When the (1 1 0) facet of palladium telluride Pd8Te (space group I4/mmm, no. 139) (11.7 Å film) is calculated with DFT (r2SCAN), the mean density of states in a window of roughly ±0.2 eV centred on EF is 1.057 states/eV per atom.